DFT results

ScWN3 [R3c], W on Sc's site by r2SCAN with HSE06 band edges (remark: further charges may be stable) -> E(+2/+3) - E_VBM 2.42 eV, E_CBM - E(+2/+3) 0.02 eV, E(+1/+2) - E_VBM 2.43 eV, E_CBM - E(+1/+2) 0.01 eV, E(0/+1) - E_VBM 2.44 eV, E_CBM - E(0/+1) 0.00 eV
cubic scandium(III) oxide [No. 206], Zn_{Sc}, site at 0 0 0, multiplicity 8, Wyckoff letter a by HSE -> E(+2/+3) - E_VBM 0.74 eV, E_CBM - E(+2/+3) 4.98 eV
Li8Ta2O9 [P-1], interstitial O by r2SCAN with HSE06 band edges -> E(+1/+2) - E_VBM 0.75 eV, E_CBM - E(+1/+2) 4.82 eV, E(0/+1) - E_VBM 1.45 eV, E_CBM - E(0/+1) 4.12 eV, E(−1/0) - E_VBM 1.57 eV, E_CBM - E(−1/0) 3.99 eV
indium(III) phosphide, P_{In} by HSE -> E(+1/+2) - E_VBM 0.99 eV, E_CBM - E(+1/+2) 0.36 eV, E(0/+1) - E_VBM 1.08 eV, E_CBM - E(0/+1) 0.27 eV